We ran r2SCAN+rVV10 on the reaction Ru(PhEt)* + H2 → RuH(PhEt·H)* on AlN(0001), with NH2 on three in four of the top Al atoms and NH3 on the rest, carrying the product of Ru(PhEt)(Et-chd) → Ru(PhEt)* + Et-chd (cell footprint 1.00 nm²) (remark: a structure isn't fully relaxed; the polar slab has an unscreened field; the precursor's own reaction is doubtful) and found that its H–C separation at the saddle point for the bond that forms is 1.23 Å, its Ru–H separation at the saddle point for the bond that forms is 1.62 Å, its interatomic H–H distance at the TS for a bond that breaks is 3.02 Å and its lower bound on the imaginary frequency along the reaction coordinate at the transition state is 346 cm-1.